{"formula": "Sr2HfZrO6", "sg": "P21/c", "xc": "r²SCAN", "lowest zone-center optical phonon frequency [1/cm]": 93, "frequency of the highest optical mode at the Γ point (LO–TO splitting included) [1/cm]": 801, "mean wavenumber of the polar vibrational modes [1/cm]": 164}
{"formula": "tantalum oxide dichloride", "sg": "C2/m", "xc": "HSE06+D3", "optical dielectric constant": 4.60, "lowest zone-center optical phonon frequency [1/cm]": 65, "frequency of the highest optical mode at the Γ point (LO–TO splitting included) [1/cm]": 888, "combined spectral width of the hyperbolic regions [1/cm]": 614, "lowest IR-active phonon frequency [1/cm]": 95}
{"formula": "Zn₂NCl", "sg": "Pna2₁", "xc": "r2SCAN+rVV10", "cell volume per atom [Å^3/atom]": 16.4}
{"formula": "CoRuS₄", "sg": "P2₁/c", "xc": "r²SCAN", "computed band gap Eg [eV]": 0.00}
{"formula": "Ba₂Cd", "sg": "I4/mmm", "xc": "r²SCAN", "intrinsic resistivity at 300 K [μΩ·cm]": 39.6}
{"formula": "WOClF", "sg": "Immm", "xc": "r2SCAN+rVV10", "ΔHf [eV/atom]": -1.98}
{"formula": "tetragonal perovskite potassium cadmium fluoride", "case": "gap: HSE06, wavelength: 589, thickness: 500", "xc": "r²SCAN", "computed Kane energy parameter of the lowest vertical band-to-band transition [eV]": 0.00}
{"formula": "half-Heusler LiAuSb", "xc": "isotropic Eliashberg theory in PBEsol", "superconducting transition temperature from isotropic Eliashberg theory [K]": 0.3}
{"formula": "CaPtBi", "sg": "Pnma", "xc": "r2SCAN+rVV10, for the best-conducting or the mean polarisation", "lowest plasmon energy for the most conductive or the average polarisation [eV]": 12.19}
{"formula": "neodymium tantalate", "sg": "P2₁", "xc": "PBEsol", "ΔHf [eV/atom]": -3.24}
{"formula": "Cs₂YInH₆", "sg": "Fm-3m", "xc": "a calculation of effective masses (r2SCAN on HSE06's structure, without spin-orbit coupling)", "lowest hole effective mass in any crystal direction [m_0]": 0.62, "effective hole mass mh* along the direction of largest mass [m_0]": 0.62, "VB1–VB2 splitting at the VBM [eV]": 1.93, "minimum energy separation to the next conduction band for states near the CBM [eV]": 0.68, "smallest energy separation to the next band among states near the valence band maximum [eV]": 1.83, "larger of mean me* and mean mh* at the r²SCAN level [m_0]": 0.72}
{"formula": "NaTlHPO₃", "sg": "C2", "xc": "HSE06", "computed smallest direct gap [eV]": 5.23}
{"formula": "LiSc₂CF₃", "sg": "P6₃/mmc", "xc": "r²SCAN", "cell volume per atom [Å^3/atom]": 11.7}
{"formula": "scheelite-type yttrium arsenate", "xc": "a calculation of effective masses (r2SCAN on HSE06's structure, without spin-orbit coupling)", "lowest hole effective mass in any crystal direction [m_0]": 2.96, "effective hole mass mh* along the direction of largest mass [m_0]": 8.01, "VB1–VB2 splitting at the VBM [eV]": 0.00, "minimum energy separation to the next conduction band for states near the CBM [eV]": 1.23, "smallest energy separation to the next band among states near the valence band maximum [eV]": 0.00, "splitting between the spin-up and spin-down conduction band minima [eV]": 0.00}
{"formula": "Ag₂HgTeI₂", "sg": "Cmc2₁", "xc": "HSE06+D3", "computed smallest direct gap [eV]": 2.42, "mass per unit volume [g/cc]": 6.82, "ΔE vs. competing phases [meV per atom]": 24}
{"formula": "Ca₂AcAsO₆", "sg": "R3", "xc": "PBEsol", "optical dielectric constant": 4.23, "lowest zone-center optical phonon frequency [1/cm]": 106, "frequency of the highest optical mode at the Γ point (LO–TO splitting included) [1/cm]": 710, "mean wavenumber of the polar vibrational modes [1/cm]": 171}